{"formula": "homonuclear pair of neutral barium atoms in isolation", "case": "lowest unrestricted SCF solution located", "xc": "scalar-relativistic Hartree-Fock", "remark": "unlike r2SCAN's", "number of unpaired electrons (nα − nβ) at r = 0.35 Å": 2, "number of unpaired electrons (nα − nβ) at r = 0.7 Å": 2, "number of unpaired electrons (nα − nβ) at r = 0.8 Å": 6, "number of unpaired electrons (nα − nβ) at r = 0.9 Å": 0.00, "number of unpaired electrons (nα − nβ) at r = 1 Å": 0.00, "number of unpaired electrons (nα − nβ) at r = 1.6 Å": 4}
{"formula": "cubic tungsten", "sg": "Im3̄m, cubic", "case": "interstitial I atom (Iᵢ), p(HI) = p(H₂) = 1 bar, assuming no compound formation", "xc": "RPBE on rescaled r²SCAN geometries", "remark": "not checked against measurements; the small cell strains the interstitial, raising its energy", "log10 of the iodine solubility (atoms per host atom) at 100 °C": -196.7, "log10 of the iodine solubility (atoms per host atom) at 400 °C": -111.2, "log10 of the iodine solubility (atoms per host atom) at 800 °C": -71.5}
{"formula": "amorphous In-Ga-Zn oxide (In:Ga:Zn = 2:2:1)", "case": "O atom (bonded to 3 In and 1 Ga at 1.97 to 2.33 Å), defect-free, quenched sample 6", "xc": "HSE06 on r²SCAN geometries", "remark": "such values missed their lab check; a learned potential made the glass", "¹⁷O quadrupolar coupling constant C_Q [MHz]": -2.46}
{"formula": "vacuum-separated Hf₀.₅Zr₀.₅O₂ (001) slab containing 6 cation layers and constructed from the monoclinic structure (space group P21/c)", "case": "ordering: alternating Hf/Zr planes, surface substitution: O → 2 F, substitutions per face per cell: 2, cell area: 27 Å²", "xc": "r²SCAN+rVV10", "remark": "not checked against measurements", "mean bond length in cation plane 1 from each surface, averaged over both sides [Å]": 2.083, "mean bond length in cation plane 2 from each surface, averaged over both sides [Å]": 2.137, "mean bond length in cation plane 3 from each surface, averaged over both sides [Å]": 2.135}